First-principles data

| Compound | Case | Theory | Remark | ΔE_B(Y 3d) relative to Y_La (q = 0) [eV] | Initial-state component of the Y 3d XPS chemical shift, referenced to yttrium substituting for lanthanum in the 0 charge state [eV] | Final-state screening term in ΔE_B(Y 3d) relative to Y_La(q = 0) [eV] |
|---|---|---|---|---|---|---|
| A-La₂O₃ | F_{O}-Y_{La}, charge +1, on the O site with 6 La at 2.73 Å, atom: Y with 6 O at 2.20 to 2.58 Å and 1 F at 2.86 Å, part of the defect | r2SCAN ΔSCF | such values missed their lab check, which had only other elements | 0.10 | 0.07 | 0.03 |